Simulation summary

[r2SCAN+rVV10 with HSE06 band edges] Cmcm TiSi2(001)/P-3m1 CaMg2As2(10-11) contact (remark: this method failed a lab check: a barrier's change between two metals on one substrate): electron Schottky barrier = 1.24 eV, hole Schottky barrier = 0.60 eV
[r2SCAN+rVV10] R-3m Bi(0001) on F-43m GaAs(110) (remark: this method failed a lab check: work of separation): ideal work of separation = 0.42 J m⁻²
[r2SCAN+rVV10 with HSE06 band edges] interface between Pd(111) and ZrO2(001) (tetragonal zirconia type): electron Schottky barrier = 1.79 eV
[r²SCAN] AlN/GaN(0001) heterojunction with an interfacial F interstitial, 2D concentration of 2.85×10¹⁴ atoms per cm²: interstitial energy in the GaN interior with respect to the main interface site = 0.46 eV, energy of an interstitial at the interface relative to the main interface site = 0.00 eV, interstitial energy in the AlN interior with respect to the main interface site = 0.18 eV
[r2SCAN+rVV10 with HSE06 band edges] P-4m2 InGaAs2(100) [zincblende (110)]/Pm-3m CsBr(110) heterointerface: valence-band edge of the film above that of the substrate = 2.90 eV, conduction-band edge of the film above that of the substrate = -2.10 eV
[r2SCAN+rVV10 with HSE06 band edges] Ccce AuSn4(010)/Imma SiB3(100) contact (remark: this method failed a lab check: a barrier's change between two metals on one substrate): electron Schottky barrier = 0.65 eV, hole Schottky barrier = 1.53 eV
[r2SCAN with HSE06 band edges] Nb3Ge on InGaAs2(110) (remark: this method failed its lab check): electron Schottky barrier = -0.12 eV, hole Schottky barrier = 0.64 eV
[r2SCAN+rVV10] P4_2/mnm CoGa3(111)/P6_3/mmc Cr2AlC(0001) stack: ideal work of separation = 4.19 J m⁻², minimum atom–atom distance between film and substrate = 2.47 angstrom, work function difference (film minus the substrate) = -0.08 eV